DFT results

transition-state theory on optB88-vdW//r2SCAN+rVV10 gives the reaction Ru(dmbd)(CO)3 → Ru(dmbd)(CO)2* + CO (Ru(dmbd)(CO)3 = tricarbonyl(2,3-dimethylbutadiene)ruthenium) on a-Si3N4 with an areal density of 4.3 per nm² for NH2 and 4.3 per nm² for NH (cell footprint 1.16 nm², gas pressure set to 10 Pa) (remark: r2SCAN+rVV10 missed its lab check on sticking probabilities; its edge-sharing tetrahedra may be unusually reactive; one patch of a glass that a learned potential made; the slab has a lower form) an Arrhenius activation energy for reaction from the adsorbed state (250 °C) of 1.65 eV, a log10 of the rate constant from the adsorbed state in s⁻¹ at 250 °C of -2.2, a log10 of the reverse rate constant in s⁻¹ at 250 °C of 4.2 and a log10 of the reaction probability per surface collision at 250 °C of -12.3.

transition-state theory on r2SCAN+rVV10 predicts that the reaction Ru(EtCp)2 → C14H17Ru* + H* (by C-H scission; Ru(EtCp)2 = bis(ethylcyclopentadienyl)ruthenium) at a full inhibitor layer of pyrrole (bound by pyrrole → C4H4N* + ½ H2; 4.0 per nm²) on bare copper(111) (cell footprint 1.48 nm², gas pressure set to 10 Pa) (remark: not checked against measurements; with estimated vibrations) has an Arrhenius activation energy for reaction from the adsorbed state (250 °C) of 1.82 eV, a lg(A/s⁻¹) for the forward reaction of the adsorbed reactant, T = 250 °C of 13.9, a log10 of the rate constant from the adsorbed state in s⁻¹ at 250 °C of -3.6 and a log10 of the reaction probability per surface collision at 250 °C of -13.2.

transition-state theory on optB88-vdW//r2SCAN+rVV10 gives the reaction Ru(tmm)(CO)3 → Ru(tmm)(CO)2* + CO (Ru(tmm)(CO)3 = tricarbonyl(trimethylenemethane)ruthenium) at a full inhibitor layer of acetylacetone (enol) (bound by Hacac + OH* → C5H7O2* + H2O; 3.1 per nm²), less one molecule per cell, on amorphous Ta2O5 with 4.7 OH/nm² (cell footprint 1.27 nm², gas pressure set to 10 Pa) (remark: not checked against measurements; an unconfirmed saddle; one patch of a glass that a learned potential made; the slab has a lower form; with estimated vibrations) an Arrhenius activation energy for reaction from the adsorbed state (250 °C) of 1.55 eV, a log10 of the rate constant from the adsorbed state in s⁻¹ at 250 °C of -0.8, a log10 of the reverse rate constant in s⁻¹ at 250 °C of 11.2 and a log10 of the reaction probability per surface collision at 250 °C of -9.1.

transition-state theory on optB88-vdW//r2SCAN+rVV10 predicts that the reaction O-H* + MoO2Cl2 → O-MoO2Cl* + HCl at a full inhibitor layer of acetylacetone (enol) (bound by Hacac + OH* → C5H7O2* + H2O; 3.6 per nm²), less one molecule per cell, on amorphous Al2O3 with 7.2 OH/nm² (cell footprint 1.11 nm², gas pressure set to 10 Pa) (remark: not checked against measurements; from a constrained structure, not a true saddle; one patch of a glass that a learned potential made; the slab has a lower form; the top may be a constrained point on the way into the layer; with estimated vibrations) has an Arrhenius activation energy for reaction from the adsorbed state (400 °C) of 0.30 eV, a log10 of the rate constant from the adsorbed state in s⁻¹ at 400 °C of 10.1, a log10 of the reverse rate constant in s⁻¹ at 400 °C of 6.5 and a log10 of the reaction probability per surface collision at 400 °C of -3.9.

transition-state theory on r2SCAN+rVV10 gives the reaction O-H* + HfCp2Me2 → O-Hf(C5H5)2Me* + CH4 (HfCp2Me2 = bis(cyclopentadienyl)dimethylhafnium) at a full inhibitor layer of (dimethylamino)trimethylsilane (bound by SiMe3(NMe2) + H* → SiC3H9* + C2H7N; 2.8 per nm²), less one molecule per cell, on amorphous SiO2 with 4.1 OH/nm² (cell footprint 1.45 nm², gas pressure set to 10 Pa) (remark: not checked against measurements; one patch of a glass that a learned potential made; the slab has a lower form; with estimated vibrations) an Arrhenius activation energy for reaction from the adsorbed state (250 °C) of 0.96 eV, a lg(A/s⁻¹) for the forward reaction of the adsorbed reactant, T = 250 °C of 11.6, a log10 of the rate constant from the adsorbed state in s⁻¹ at 250 °C of 2.3, a log10 of the reverse rate constant in s⁻¹ at 250 °C of -8.1 and a log10 of the reaction probability per surface collision at 250 °C of -9.1.

transition-state theory on r2SCAN+rVV10 predicts that the reaction Ru(cymene)(chd) → C16H21Ru* + H* (by C-H scission; Ru(cymene)(chd) = (1,3-cyclohexadiene)(p-cymene)ruthenium) at a full inhibitor layer of acetylacetone (enol) (bound by Hacac → C5H7O2* + ½ H2; 2.5 per nm²) on bare ruthenium(0001) (cell footprint 1.57 nm², gas pressure set to 10 Pa) (remark: not checked against measurements; the inhibitors move aside, over an unknown barrier; with estimated vibrations) has an Arrhenius activation energy for reaction from the adsorbed state (250 °C) of 1.75 eV, a lg(A/s⁻¹) for the forward reaction of the adsorbed reactant, T = 250 °C of 12.3, a log10 of the rate constant from the adsorbed state in s⁻¹ at 250 °C of -4.6 and a log10 of the reaction probability per surface collision at 250 °C of -14.5.

transition-state theory on rev-vdW-DF2//r2SCAN+rVV10 predicts that the reaction Ru(PhEt)(Et-chd) → Ru(PhEt)* + Et-chd (Ru(PhEt)(Et-chd) = (1-ethyl-1,4-cyclohexadiene)(ethylbenzene)ruthenium) on hydroxylated monoclinic ZrO2(-111), with 4.5 bridging OH per nm² (1.33 nm² cell, gas at 10 Pa) (remark: this method missed its lab check on sticking probabilities; a lower path may exist; a structure isn't fully relaxed; with estimated vibrations) has an Arrhenius activation energy for reaction from the adsorbed state (250 °C) of 2.37 eV, a log10 of the rate constant from the adsorbed state in s⁻¹ at 250 °C of -10.0, a log10 of the reverse rate constant in s⁻¹ at 250 °C of -1.8 and a log10 of the reaction probability per surface collision at 250 °C of -20.8.

transition-state theory on rev-vdW-DF2//r2SCAN+rVV10 predicts that the reaction Hf(NMe2)4 → HfC8H24N4(H)* (in which the surface's O-H bond parts, with what it took from the surface in brackets; Hf(NMe2)4 = tetrakis(dimethylamido)hafnium) at a full inhibitor layer of trichloro(propyl)silane (bound by Si(nPr)Cl3 + H* → SiC3H7Cl2* + HCl; 2.5 per nm²) on amorphous HfO2 with 6.7 OH/nm² (cell footprint 1.19 nm², gas pressure set to 10 Pa) (remark: not checked against measurements; one patch of a glass that a learned potential made; with estimated vibrations) has an Arrhenius activation energy for reaction from the adsorbed state (250 °C) of 0.47 eV, a log10 of the rate constant from the adsorbed state in s⁻¹ at 250 °C of 5.1 and a lg(rf / s⁻¹) per site, reverse reaction excluded, T = 250 °C of -4.7.

transition-state theory on rev-vdW-DF2//r2SCAN+rVV10 predicts that the reaction O-H* + Ru(acac)2(CO)2 → O-Ru(acac)(CO)2* + Hacac (Ru(acac)2(CO)2 = bis(acetylacetonato)dicarbonylruthenium) on amorphous WO3 with 4.1 OH per nm² (a model of tungsten's native oxide) (1.46 nm² cell, gas at 10 Pa) (remark: this method missed its lab check on sticking probabilities; a higher saddle may lie on the way; one patch of a glass that a learned potential made; the saddle covers only part of the step) has an Arrhenius activation energy for reaction from the adsorbed state (250 °C) of 0.95 eV, a log10 of the rate constant from the adsorbed state in s⁻¹ at 250 °C of 4.3, a log10 of the reverse rate constant in s⁻¹ at 250 °C of 7.9 and a log10 of the reaction probability per surface collision at 250 °C of -6.9.

transition-state theory on HSE06-D3(BJ)//r2SCAN+rVV10 gives the reaction O-H* + SiMe3(NMe2) → O-SiMe3* + HNMe2 (SiMe3(NMe2) = (dimethylamino)trimethylsilane) on amorphous TiO2 with 4.1 OH/nm² (cell footprint 1.46 nm², gas pressure set to 10 Pa) (remark: r2SCAN+rVV10 missed its lab check on sticking probabilities; one patch of a glass that a learned potential made) an Arrhenius activation energy for reaction from the adsorbed state (250 °C) of 0.41 eV, a log10 of the rate constant from the adsorbed state in s⁻¹ at 250 °C of 8.8, a log10 of the reverse rate constant in s⁻¹ at 250 °C of 2.3 and a log10 of the reaction probability per surface collision at 250 °C of -0.1.

transition-state theory on rev-vdW-DF2//r2SCAN+rVV10 gives the reaction [C4H3S]* + Ru(tmm)(CO)3 → [C4H3S]Ru(tmm)(CO)2* + CO (Ru(tmm)(CO)3 = tricarbonyl(trimethylenemethane)ruthenium) at a full inhibitor layer of thiophene (bound by thiophene → C4H3S* + ½ H2; 3.9 per nm²), less one molecule per cell, on pristine TiN(100) (cell footprint 1.78 nm², gas pressure set to 10 Pa) (remark: not checked against measurements; an unconfirmed saddle; with estimated vibrations) an Arrhenius activation energy for reaction from the adsorbed state (250 °C) of 2.05 eV, a log10 of the rate constant from the adsorbed state in s⁻¹ at 250 °C of -6.7 and a log10 of the reaction probability per surface collision at 250 °C of -15.2.

transition-state theory on rev-vdW-DF2//r2SCAN+rVV10 predicts that the reaction Hf(NMe2)4 → C8H23HfN4* + H* (by C-H scission; Hf(NMe2)4 = tetrakis(dimethylamido)hafnium) at a full inhibitor layer of (dimethylamino)trimethylsilane (bound by SiMe3(NMe2) → SiC5H14N* + ½ H2; 1.8 per nm²) on bare Pt(111) (1.67 nm² cell, gas at 10 Pa) (remark: not checked against measurements; from a constrained structure, not a true saddle; with estimated vibrations) has an Arrhenius activation energy for reaction from the adsorbed state (250 °C) of 0.68 eV, a log10 of the rate constant from the adsorbed state in s⁻¹ at 250 °C of 2.7, a log10 of the reverse rate constant in s⁻¹ at 250 °C of 11.5 and a log10 of the reaction probability per surface collision at 250 °C of -11.6.

transition-state theory on r2SCAN+rVV10 predicts that the reaction Mo(PhEt)2 → C16H19Mo* + H* (by C-H scission; Mo(PhEt)2 = bis(ethylbenzene)molybdenum) at a full inhibitor layer of butylphosphonic acid (bound by BuPO3H2 → PC4H10O3* + ½ H2; 5.4 per nm²), less one molecule per cell, on bare W(110) (1.48 nm² cell, gas at 10 Pa) (remark: not checked against measurements; an unconfirmed saddle; the reference layer relaxed to a lower form; with estimated vibrations) has an Arrhenius activation energy for reaction from the adsorbed state (250 °C) of 1.95 eV, a lg(A/s⁻¹) for the forward reaction of the adsorbed reactant, T = 250 °C of 11.6, a log10 of the rate constant from the adsorbed state in s⁻¹ at 250 °C of -7.1, a log10 of the reverse rate constant in s⁻¹ at 250 °C of 8.5 and a log10 of the reaction probability per surface collision at 250 °C of -20.7.

transition-state theory on optB88-vdW//r2SCAN+rVV10 predicts that the reaction O-H* + MoCl5 → O-MoCl4* + HCl (with that O pulled off the surface) on amorphous MoO3 with 4.1 OH per nm² (a model of molybdenum's native oxide) (1.46 nm² cell, gas at 10 Pa) (remark: r2SCAN+rVV10 missed its lab check on sticking probabilities; an upper limit; from a constrained structure, not a true saddle; one patch of a glass that a learned potential made; with estimated vibrations) has an Arrhenius activation energy for reaction from the adsorbed state (250 °C) of 0.77 eV, a log10 of the rate constant from the adsorbed state in s⁻¹ at 250 °C of 5.5 and a log10 of the reaction probability per surface collision at 250 °C of -1.4.

transition-state theory on r2SCAN+rVV10 predicts that the reaction Ru(tmm)(CO)3 → Ru(tmm)(CO)2* + CO* (with further changes of bonds; Ru(tmm)(CO)3 = tricarbonyl(trimethylenemethane)ruthenium) on bare Pnma-NiSi(010) (b < a, c) (cell footprint 1.13 nm², gas pressure set to 10 Pa) (remark: this method missed its lab check on sticking probabilities; a lower, reacted state exists; the adsorbed molecule has a nearly broken bond; the slab has a lower form) has an Arrhenius activation energy for reaction from the adsorbed state (250 °C) of 0.49 eV, a lg(A/s⁻¹) for the forward reaction of the adsorbed reactant, T = 250 °C of 12.9, a log10 of the rate constant from the adsorbed state in s⁻¹ at 250 °C of 8.1 and a lg(rf / s⁻¹) per site, reverse reaction excluded, T = 250 °C of 4.2.

transition-state theory on optB88-vdW//r2SCAN+rVV10 predicts that the reaction MoO2(acac)2 → C10H13MoO6* + H* (by C-H scission; MoO2(acac)2 = bis(acetylacetonato)dioxomolybdenum) at a full inhibitor layer of bis(dimethylamino)dimethylsilane (bound by SiMe2(NMe2)2 → SiC6H17N2* + ½ H2; 2.0 per nm²), less one molecule per cell, on bare molybdenum(110) (cell footprint 1.54 nm², gas pressure set to 10 Pa) (remark: not checked against measurements; with estimated vibrations) has an Arrhenius activation energy for reaction from the adsorbed state (250 °C) of 0.78 eV, a log10 of the rate constant from the adsorbed state in s⁻¹ at 250 °C of 5.6, a log10 of the reverse rate constant in s⁻¹ at 250 °C of 4.8 and a log10 of the reaction probability per surface collision at 250 °C of 0.0.

transition-state theory on HSE06-D3(BJ)//r2SCAN+rVV10 gives the reaction Si-H* + AcOH → Si-OAc* + H2 (AcOH = acetic acid) on Si(100)-(2×1), with one H on each dimer atom (1.18 nm² cell, gas at 10 Pa) (remark: r2SCAN+rVV10 missed its lab check on sticking probabilities) an Arrhenius activation energy for reaction from the adsorbed state (250 °C) of 1.06 eV, a log10 of the rate constant from the adsorbed state in s⁻¹ at 250 °C of 1.6, a log10 of the reverse rate constant in s⁻¹ at 250 °C of -4.6 and a log10 of the reaction probability per surface collision at 250 °C of -11.8.